Calculated properties

At the r²SCAN+U level, triclinic Li2CrSnF6 (P1) shows an E_form of -2.75 eV per atom. At the r²SCAN shifted to the HSE06 gap level, monoclinic HgPdP2O7 (C2/c) shows a long-wavelength limit of the optical refractive index n∞ of 1.78, an ε∞ of 3.18, an index of refraction at 589 nm of 1.81, a zero-frequency electronic birefringence Δn(0) of 0.072, a birefringence value (Δn) at λ = 589 nm of 0.079 and an Abbe number Vd of 35. At the DFT-r2SCAN level, cubic MgNi4In (F-43m) shows an elastic shear modulus of 56.8 GPa, a tensile modulus of 151 GPa, a Poisson ratio of 0.33, a density ρ of 7.89 g/cc, a bulk modulus of elasticity of 149 GPa and a universal anisotropy of 0.02. At the DFT-r2SCAN level, tetragonal Ca2Pd3ZnGa4 (P-4m2) shows a N(EF) of 0.46 per eV per atom. At the r²SCAN shifted to the HSE06 gap level, Ca3B2S6 (C2/c) shows a long-wavelength limit of the optical refractive index n∞ of 2.18, an ε∞ of 4.76, an index of refraction at 589 nm of 2.27, a zero-frequency electronic birefringence Δn(0) of 0.198, a birefringence value (Δn) at λ = 589 nm of 0.225 and an Abbe number Vd of 19. According to DFT-r2SCAN, TaNbO5 (P21/c) has a calculated minimum vertical gap between the valence and conduction bands of 3.13 eV and a calculated band gap with SOC of 3.10 eV. At the DFT-r2SCAN level, tetragonal Pt2AgIn (P4/mmm) shows an E_form of -0.37 eV per atom. At the r²SCAN+rVV10 level, trigonal La2WTe6O18 (P3c1) shows a VB1–VB2 splitting of 0.00 eV.